First-principles data

1. beta-Si3N4, N vacancy, on the N site with 3 Si neighbours at a mean 1.73 Å, net spin 0 μB at charge +1 and 1 μB at charge 0: DFT (r2SCAN) (remark: such energies were too low in their lab check) vertical transition energy for radiative electron capture, initial charge state +1 1.68 eV, vertical defect-to-conduction-band transition energy, initial charge 0 3.75 eV, Eem for hole capture at q = 0 (vertical, if radiative) 1.23 eV, vertical optical ionization energy, hole to the valence band, initial charge state +1 3.31 eV
2. wurtzite GaN (space group P63mc), Na on Ga's site, net spin 2 μB at charge 0 and 1 μB at charge -1: DFT (r2SCAN) (remark: such energies were too low in their lab check) vertical transition energy for radiative electron capture, initial charge state 0 1.64 eV, vertical defect-to-conduction-band transition energy, initial charge -1 2.14 eV, Eem for hole capture at q = -1 (vertical, if radiative) 0.23 eV, vertical optical ionization energy, hole to the valence band, initial charge state 0 0.73 eV
3. m-HfO2, Se at the O position, on the O site with 3 Hf neighbours at a mean 2.08 Å, net spin 0 μB at charge +4 and 1 μB at charge +3, in a metastable form at charge +4: DD-r2SCAN (remark: it has rearranged away from the named sites; one charge is never the lowest (negative U); the host also self-traps holes; such values missed their lab check) Eem for hole capture at q = +3 (vertical, if radiative) 0.22 eV, vertical optical ionization energy, hole to the valence band, initial charge state +4 4.14 eV
4. Si, Se on a lattice site, net spin 0 μB at charge +2 and 1 μB at charge +1: HISS (remark: such values missed their lab check) vertical transition energy for radiative electron capture, initial charge state +2 0.59 eV, vertical defect-to-conduction-band transition energy, initial charge +1 0.65 eV, Eem for hole capture at q = +1 (vertical, if radiative) 0.77 eV, vertical optical ionization energy, hole to the valence band, initial charge state +2 0.83 eV
5. 4H-SiC, Be at the Si position, on the hexagonal site of Si, net spin 1 μB at charge -1 and 0 μB at charge -2: DFT (r2SCAN) (remark: such energies were too low in their lab check) vertical transition energy for radiative electron capture, initial charge state -1 1.16 eV, vertical optical ionization energy, hole to the valence band, initial charge state -1 1.45 eV
6. Ga1 P1, Ru at the Ga position, net spin 2 μB at charge -1 and 3 μB at charge -2: hybrid DFT (HSE06) (remark: the spin is unsure; such energies were too low in their lab check) vertical transition energy for radiative electron capture, initial charge state -1 0.23 eV, vertical defect-to-conduction-band transition energy, initial charge -2 0.58 eV, Eem for hole capture at q = -2 (vertical, if radiative) 1.67 eV, vertical optical ionization energy, hole to the valence band, initial charge state -1 2.02 eV